Calculated properties

Crystal; System; Method; Remark; Log10 of the rate constant of desorption of the gaseous product in s⁻¹ (250 °C)
amorphous HfO2 with 6.7 OH per 100 Å² of surface; "reaction C4H11O3Si* + H* → Si(nBu)(OH)3 at a full inhibitor layer of butyltrihydroxysilane (bound by Si(nBu)(OH)3 + OH* → SiC4H11O3* + H2O; 4.2 per nm²), 1.19 nm² cell"; transition-state theory on r²SCAN+rVV10; "this method missed its lab check on layers' densities and losses; one patch of a glass that a learned potential made; the reference surface relaxed to a lower form"; 0.4